First-principles data

Compound & Space group & Case & Theory & Result \\
\hline
Sn4GePI & I-4 & (110) surface & r²SCAN & γ_surf 0.26 J/m² \\
MgHgSn2P4 (magnesium mercury tin phosphide) & I-42m & (0 0 1)-oriented surface & r2SCAN+rVV10 & γ_surf 0.86 J/m² \\
Cu3Se4 & Amm2 & - & r2SCAN+rVV10 & volume per atom 20.2 Å³/atom \\
NaLi2Ca3Mg3SbAs2Te3 & P31m & - & r²SCAN & modulus of rigidity (G) 27 GPa; modulus of elasticity 67 GPa \\
BaZn2(AsO4)2 & R-3 & temperature: 300 & Boltzmann equation in r2SCAN & κl,avg (300 K, phonon BTE, r2SCAN) 2.18 W/m·K; lattice thermal conductivity along the least conductive direction at 300 K (r2SCAN) 1.35 W/m·K; lattice thermal conductivity anisotropy κ_max/κ_min at 300 K (r2SCAN) 1.9; mode-averaged phonon linewidth normalized by frequency at 300 K with the r2SCAN meta-GGA 3.5 %; r2SCAN BTE coherent share of κ_lat at 300 K 16.16 % \\
WRe2N (tungsten rhenium nitride) & P-6m2 & - & r²SCAN & theoretical density 18.93 g/cc; cohesion energy 7.14 eV per atom; Fermi-level density of states 0.38 per eV per atom \\
MoReSi2 & P-6m2 & - & r²SCAN & theoretical density 9.74 g/cc; cohesion energy 5.84 eV per atom; Fermi-level density of states 0.366 per eV per atom \\
Cs2NaCdBiTe & Pmc21 & - & HSE & calculated smallest direct band-gap energy Eg,dir 1.10 eV \\
Hf2InP (hafnium indium phosphide) & P63/mmc & - & r²SCAN & bulk modulus 115 GPa \\
Rb3MgTiBr9 (rubidium magnesium titanium bromide) & P-31m & - & r²SCAN & volume per atom 32.6 Å³/atom \\
MgGe & P4/mmm & - & r²SCAN & modulus of rigidity (G) 15 GPa; modulus of elasticity 43 GPa \\
MnTiSiO5 & C2/c & - & r2SCAN+U & volume per atom 11.0 Å³/atom \\
Zr3NbN4 & R-3m & - & r²SCAN & magnetic moment 0.00 μB/atom \\
Mg2Ge3O8 & C2/m & temperature: 300 & Boltzmann equation in PET-MAD, on a structure that the potential relaxed and DFT didn't & average κL at 300 K (MLIP, BTE) 18.53 W/m·K; MLIP-BTE lattice thermal conductivity κL in the best-conducting direction at 300 K 23.98 W/m·K; κL along the lowest-κ direction at 300 K (MLIP, BTE) 11.91 W/m·K; lattice thermal conductivity anisotropy ratio κ_max/κ_min at 300 K (BTE, machine-learned potential) 2.01; average lattice thermal conductivity without isotope scattering at 300 K from the Boltzmann transport equation with a machine-learned interatomic potential 18.97 W/m·K; phonon ⟨Γ/ω⟩ at 300 K (MLIP, BTE) 1.40 % \\
intermetallic Re7Mn2Cu & P-6m2 & - & r²SCAN & magnetic moment 0.00 μB/atom \\
BaReOs3Si4 (barium rhenium osmium silicide) & P21/m & - & r²SCAN & theoretical density 11.27 g/cc; energy relative to competing phases 209 meV atom⁻¹; cohesion energy 6.10 eV per atom; Fermi-level density of states 0.42 per eV per atom \\